DFT results

HF on GaAs(100)(2×2) terminated by As dimers carrying one H per dimer, molecular adsorbate, areal density 0.78 nm⁻² / r2SCAN+rVV10 / deformation energy of the surface: 0.01 eV / deformation energy of the adsorbate: 0.01 eV / interaction energy of the deformed adsorbate and surface: -0.34 eV / nonlocal dispersion term of the adsorption energy: -0.08 eV / zero-point energy change on adsorption: 0.04 eV / highest harmonic wavenumber of the adsorbate: 3687 cm-1
gaseous AlMe2(OH2), name: aquadimethylaluminium / CCSD(T)//ωB97X-D3(BJ) (remark: not checked against measurements; spin-contaminated) / vertical electron affinity: 0.35 eV
Ta(NH)I4* → Ta(HI)NI3* on the N-terminated ε-TaN(10-11) surface / harmonic transition-state theory on rev-vdW-DF2 (remark: this method missed its lab check on barriers; probably too high; only an estimate, as no saddle converged) / log10 of the forward rate constant in s⁻¹ (200 °C): -8.7 / log10 of the forward rate constant in s⁻¹ (300 °C): -4.7 / log10 of the forward rate constant in s⁻¹ (400 °C): -1.8
clean AlN(10-10), F atom (in F3S; bonded to S; one of 3 alike) of reacted SF6 (split into F3S (on N) and 3 × F (on Al)), 1.08 nm⁻² coverage / r2SCAN+rVV10 (remark: other products may be lower) / bond length F-S: 1.52 Å / height above the adsorbate-free surface's top heavy atom: 2.3 Å
clean Mo(110), F atom (bonded to 3 Mo of the surface) of reacted SiF4 (split into F3Si (on Mo) and F (on Mo)), 0.89 nm⁻² coverage / RPBE ΔSCF on r2SCAN+rVV10 geometries (remark: not checked against measurements; other products may be lower) / core-level F 1s binding-energy shift (relative to F bonded to Si in gaseous SiF4, after adding the adsorbate-free surface's work function): -5.30 eV
amorphous Al2O3 with 7.2 OH per nm², reaction O-H* + Mo(NtBu)2(NMe2)2 → O-Mo(NtBu)2(NMe2)* + HNMe2 (Mo(NtBu)2(NMe2)2 = bis(tert-butylimido)bis(dimethylamido)molybdenum) at a full inhibitor layer of acetylacetone (enol) (bound by Hacac + OH* → C5H7O2* + H2O; 3.6 per nm²), 1.11 nm² cell / HSE06-D3(BJ)//r2SCAN+rVV10 (remark: not checked against measurements; a surface atom is drawn up, over an unknown barrier; one patch of a glass that a learned potential made; the slab has a lower form) / reaction energy (from the separated reactants to the adsorbed products): 0.36 eV / reaction energy (from the separated reactants to the separated products): -0.18 eV
dissociative (e,2e) ionization of gas-phase Ta(NH2) to Ta⁺ and neutral NH2 / ωB97M-V//ωB97X-D3(BJ) (remark: not checked against measurements; an atom's spin-orbit lowering may be too small) / thermochemical threshold energy at 0 K: 11.57 eV
OH- and NH-terminated β-Si3N4(0001) (6.0 OH/nm², 6.0 NH/nm²), bis(acetylacetonato)dioxomolybdenum adsorbed, A = 1.50 nm² per cell / transition-state theory on rev-vdW-DF2//r2SCAN+rVV10 (remark: not checked against measurements; the slab has a lower form) / Arrhenius activation energy of molecular desorption (250 °C): 1.12 eV / log10 of the rate constant of molecular desorption in s⁻¹ (150 °C): 6.2 / log10 of the rate constant of molecular desorption in s⁻¹ (250 °C): 8.7 / log10 of the rate constant of molecular desorption in s⁻¹ (350 °C): 10.4 / log10 of the rate constant of molecular desorption in s⁻¹ (450 °C): 11.7
In-Zn-O in the amorphous phase (In:Zn at. ratio 1:3), Zn atom (bonded to 4 O; 3.72 Å from the defect) at an O vacancy holding one H (charge -1; as H on metal; the missing O was bonded to 4 Zn; nearest metals Zn at 1.3 Å, Zn at 1.7 Å, Zn at 1.7 Å, Zn at 2.8 Å and In at 3.3 Å) / DFT-r2SCAN (remark: not checked against measurements; a learned potential made the glass; it may ionize in a larger cell; metals trap two of the electrons, and in HSE06 such forms are almost never as stable as charge +1; includes a lasting rearrangement of the glass; without the cell's charged background, about 0.2 eV higher per unit of positive charge; with the core hole its sign may differ) / initial-state Zn 1s binding-energy shift (relative to its element's mean in the defect-free film): -0.06 eV / initial-state Zn 1s binding-energy shift (relative to the same atom without the defect): -0.05 eV
single hydrogen atom at an oxygen vacancy site in amorphous In-Ga-Zn oxide, cation ratio In:Ga:Zn = 10:1:1 / HSE06 (relaxed in HSE06) (remark: a learned potential made the glass; not checked against measurements; the RPA puts such levels lower in energy; leaves out sites that trap nothing; some of its traps are shallow in r2SCAN, and may ionise in a larger cell) / standard deviation over sites of the transition level (+1/-1): 0.35 eV / standard deviation over sites of the transition level (+1/-1, after any downhill hop at each charge): 0.32 eV
amorphous Sc2O3 (a-Sc2O3) / r2SCAN on r2SCAN+rVV10 cells (remark: a learned potential made the glass) / static dielectric constant: 20.17 / electronic dielectric constant: 4.29
CCCC* → CCC* + C* on Si-terminated PtSi(011) (b < a < c setting) / rev-vdW-DF2 (remark: the surface itself rearranges) / C-C distance in the transition state (breaking bond): 2.02 Å / magnitude of the transition state's imaginary frequency (rigid slab): 366 cm-1 / net Bader charge on the adsorbate in the transition state: -2.92 e / zero-point correction to the forward barrier: -0.07 eV
Mo_Ni at the Σ3 (112)[1-10] STGB in CsCl-type NiAl, areal solute density 1/0.80 nm⁻² / DFT-r2SCAN (remark: not checked against measurements) / Rice-Wang change in the work of separation per solute atom (negative if embrittling) (solute at its most stable site on either fracture surface): 0.10 eV / change in the work of separation per area (solute at its most stable site on either fracture surface): 0.02 J/m² / free-surface segregation energy from a substitutional site in bulk NiAl (negative if bound) (solute at its most stable site on either fracture surface): -0.33 eV
freestanding HfO2 membrane with (001) faces and 6 cation layers, derived from the tetragonal P42/nmc polymorph, indices w.r.t. 3.6×3.6×5.2 Å cell, 1×2 in-plane repeat, clean / r2SCAN+rVV10 (remark: not checked against measurements; it may have no barrier to the lower form; only metastable) / mean cation Bader charge in cation layer 1 (counted from the surface, mean of both faces): 2.59 e / mean cation Bader charge in cation layer 2 (counted from the surface, mean of both faces): 2.65 e / mean cation Bader charge in cation layer 3 (counted from the surface, mean of both faces): 2.66 e
GaSe8Ta4 (space group F-43m), r2SCAN-optimized geometry / DFT-r2SCAN / ballistic conductance per area (across the (001) plane): 0.163 ×10¹⁵ S/m² / ballistic conductance per area (across the (110) plane): 0.154 ×10¹⁵ S/m² / ballistic conductance per area (across the (111) plane): 0.149 ×10¹⁵ S/m²
gaseous Co(thd)2, thd: 2,2,6,6-tetramethyl-3,5-heptanedionato / ωB97M(2)//PBE0-D3(BJ) / energy of the doublet relative to the quartet: 1.3 kJ/mol